Calculations on a neutral Ag vacancy in KAgCl3 [C2/c] (30-atom cell) with DFT-r2SCAN (remark: doubtful) yield a net spin moment of the cell of 1 μB and a largest spin moment on one atom of 0.163 μB.

Calculations on Bi substituting for Al (site 1 of 2) in rhombohedral Al4C3 [R-3m] (1 in 28) with optB88-vdW (remark: doubtful: it includes the strain energy of another functional's geometry) yield a substitution energy of 7.3 eV.

With DFT-PBEsol, we obtain for SrPd2Al(1 0 0) [Pmmn, #59] (8.6 Å thick film) a density of states within about 0.2 eV of the Fermi level of 0.436 states/eV per atom.

With rVV10, we obtain for a neutral selenium-site vacancy (V_Se) (site 3 of 7) in NbW3Se7Te [P3m1, #156] (48-atom supercell, referenced to the pure elements) a formation energy of 3.2 eV.

With DFT-r2SCAN, we obtain for CaRh2GeP(1 0 0) [I4mm, #107] (4.0 Å thick film) a calculated band gap of 0.0 eV.

Calculations on a neutral silicon-site vacancy (V_Si) (next to 4 Co, 2 Ge and 2 Ni) in Co2Ni2GeSi3 [Pm, #6] (32-atom supercell, referenced to the pure elements) with DFT-HSE06 (remark: doubtful: it includes the strain energy of another functional's geometry) yield a formation energy of 3.4 eV.

Calculations on Co3Pt4Cu(1 1 0) [P4/mmm, #123] (7.6 Å thick film) with DFT-HSE06 (remark: doubtful: the cells may be in different spin or electronic states, so their differences needn't come from the stated change) yield a work function of 4.8 eV.

With DFT-PBEsol, we obtain for a neutral strontium-on-lithium antisite (Sr_Li) in Li2BaSrSb2 [P-3m1, #164] (24-atom supercell) a calculated widest gap near the Fermi level of 0.668 eV and a calculated gap between filled and empty levels of 0.000 eV.

Calculations on Pt substituting for Mg in MgMoN2 [P63/mmc] (1 in 8) with PET-OMat-S (machine-learned potential) yield a substitution energy of 6.2 eV.

Calculations on Ta substituting for Ti (site 1 of 2) in Ti3GeO8 [P-4m2] (1 in 12) with OFR2 (remark: doubtful: it includes the strain energy of another functional's geometry) yield a substitution energy of 1.1 eV.

Calculations on IrRhNi2Al4 [P4/mmm] with DFT-r2SCAN yield a density of states within about 0.2 eV of the Fermi level of 0.393 states/eV per atom.

Calculations on sulfur-site tellurium (Te_S) (next to 1 Cd and 3 Hg) in MgCdHg6S8 [P-42m, #111] (1-in-16 replacement) with DFT-PBEsol yield a substitution energy of 0.4 eV.

With r²SCAN+rVV10, we obtain for the (110) surface of Fr2NaAlCl6 [Fm-3m] (7.3 Å film) (remark: doubtful: it includes the strain energy of another functional's geometry) a surface energy of 0.3 J/m2.

Calculations on Ti3Ir2Pd(1 0 1) [P4/mmm, #123] (11.1 Å thick film) with DFT-PBEsol yield a density of states within about 0.2 eV of the Fermi level of 1.024 states/eV per atom.

With HISS, we obtain for a freestanding sheet of BaRh2F12 [P-1, #2] (1 monolayer) a largest spin moment on one atom of 1.222 μB.

With DFT-HSE06, we obtain for Ta4NbGe3 [I4/mcm, #140] a calculated band gap of 0.0 eV.

With r²SCAN+rVV10, we obtain for palladium-site silver (Ag_Pd) (next to 6 Ca and 3 Sn) in CaPdSn [P31m, #157] (1-in-9 replacement) a substitution energy of 1.0 eV.

Calculations on indium-site lead (Pb_In) (site 1 of 2) in In4Al3N7 [I-4m2, #119] (25% Pb doping) with DFT-PBEsol (remark: doubtful) yield a net spin moment of the cell of 0.119 μB and a largest spin moment on one atom of 0.039 μB.

Calculations on magnesium-site tantalum (Ta_Mg) in cubic magnesium peroxide (1-in-8 replacement) with DFT-r2SCAN (remark: doubtful: two programs disagree under PBEsol) yield a net spin moment of the cell of 3 μB.

Calculations on Au4Ag5(1 1 0) [I4/mmm, #139] (18.3 Å thick film) with EAM (force field) yield a surface energy of 1.2 J/m2.

Calculations on iron-site silver (Ag_Fe) (site 1 of 2) in 6H-BaFeO3 (1-in-6 replacement) with PBEsol+DMFT yield a largest lasting moment of a d shell in the paramagnet of 4.501 μB and a largest instantaneous moment of a d shell of 4.554 μB.

With DFT-r2SCAN, we obtain for Ta2Mo(1 1 0) [I4/mmm, #139] (9.1 Å thick film) a mean distance to the nearest neighbour of 2.692 Å, a distance between the film's outermost nuclei of 6.742 Å and a shortest distance between two atoms of 2.661 Å.

Calculations on Rb2OsF6 [P-3m1] with DFT-r2SCAN yield a lattice constant a of 5.969 Å and a lattice constant c of 4.757 Å.

Calculations on AcSCl(1 1 0) [F-43m, #216] (12.3 Å thick film) with r²SCAN+rVV10 yield an electron affinity of 1.5 eV.

With SOGGA, we obtain for Co8Ni2Pt [C2/m] (remark: doubtful: it includes the strain energy of another functional's geometry) a formation energy of 0.0 eV/atom.

Calculations on ordered Rb0.5Li0.5Cl [P4/nmm, #129] with vdW-DF-C09 (remark: doubtful: it includes the strain energy of another functional's geometry) yield a formation energy of -2.2 eV/atom.

Calculations on CaAg2S2(10-11) [P-3m1, #164] (9.5 Å thick film) with DFT-PBEsol yield a surface energy of 0.4 J/m2.

With DFT (LDA), we obtain for the (100) surface of Ti4CoCu3 [I4mm] (10.7 Å film) a work function of 4.4 eV.

With DFT-HSE06, we obtain for the (100) surface of Pd7InSb2 [I4/mmm] (4.0 Å film) a work function of 4.7 eV.

Calculations on CsF2 [I4/mmm, #139] with DSH yield a calculated widest gap near the Fermi level of 7.610 eV and a calculated gap between filled and empty levels of 7.610 eV.

With DFT-PBEsol, we obtain for Zr8Cu(1 0 0) [I4/mmm, #139] (9.5 Å thick film) a surface energy of 1.9 J/m2.

With PET-OMat-S (machine-learned potential), we obtain for the (001) surface of rock-salt ThN [Fm-3m] (10.2 Å film) a surface energy of 0.9 J/m2.